DFT results

Compound & Symmetry & System & Method & Result \\
\hline
intermetallic Fe2Co3Ga & P-3m1, no. 164 & - & r2SCAN meta-GGA & ΔE_f -0.25 eV per atom \\
NbCrSi (niobium chromium silicide) & P-62m, no. 189 & (11-21) surface plane, spin-restricted & DFT (PBEsol) & γ_surf 2.79 J/m^2 \\
forsterite (Mg2SiO4) & - & - & r2SCANh & optical dielectric constant 2.67; frequency of the lowest Γ-point optical mode 104 cm-1; highest phonon frequency at Γ with the non-analytical term correction 1090 cm-1 \\
ZnCu2GeTe2S2 & Fmm2, no. 42 & - & r2SCAN+rVV10 & net magnetization 0.00 Bohr magnetons per atom \\
Ag6TeO8 & R-3, no. 148 & - & r2SCAN+rVV10 & density 7.45 g cm⁻³; energy relative to the most stable decomposition products 38 meV per atom; cohesion energy 3.37 eV per atom \\
Dy2O5C & Cmcm, no. 63 & - & r2SCAN meta-GGA & volume 12.0 A^3/atom \\
intermetallic Sc2MgCu3 & P-3m1, no. 164 & - & r2SCAN meta-GGA & bulk modulus 89 GPa \\
InZr2Te4 (indium zirconium telluride) & C2/m, no. 12 & - & r2SCAN meta-GGA & smallest eigenvalue of the plasma frequency tensor 1.30 eV; principal plasma energy ratio ħω_p,mid/ħω_p,max 0.89; solar absorptivity of a planar surface 64 %; visible light transmission (VLT) at 200 nm film thickness 1 %; negative of the ratio of the real to the imaginary part of the permittivity at 555 nm 0.00; R(555 nm) 26 % \\
ScHf3N (scandium hafnium nitride) & Pmn21, no. 31 & - & r2SCAN meta-GGA & shear modulus G 68 GPa; E-modulus 173 GPa \\
Li2Ca2Ge5O13 & P-1 & - & r2SCAN meta-GGA & maximum directional lattice thermal conductivity at room temperature from the Boltzmann transport equation with r2SCAN 1.70 W m⁻¹ K⁻¹ \\
intermetallic K4ZnBi2(010) slab & C2221, no. 20 & - & r2SCAN+rVV10 & E_vac − E_VBM 2.39 eV \\
ScZn12 & I4/mmm & - & r2SCAN meta-GGA & ΔE_f -0.17 eV per atom \\
SnCdAg2Te3S & Cm, no. 8 & - & HSE06 hybrid DFT & theoretical smallest valence-to-conduction band separation at the same k-point 0.66 eV; theoretical fundamental gap including spin–orbit effects 0.54 eV \\
MgBe2P2 & P-3m1 & - & r2SCAN with spin-orbit coupling & E_inv (r2SCAN, negative for inverted bands) 3.27 eV \\
ScHf3N4 & Pm-3m & - & Ziman's formula (on r2SCAN's electron-phonon coupling, with PBEsol's spin-orbit correction) & temperature coefficient of the phonon-limited resistivity at room temperature (r2SCAN, with any spin-orbit correction) 0.431 % per K \\
CaAc2Ge2 (calcium actinium germanide) & P4/mbm, no. 127 & (100) surface plane & r2SCAN+rVV10 & γ_surf 1.09 J/m^2 \\